## Zn3Al [No. 194]
r2SCAN meta-GGA results
calculated E_gap: 0.00 eV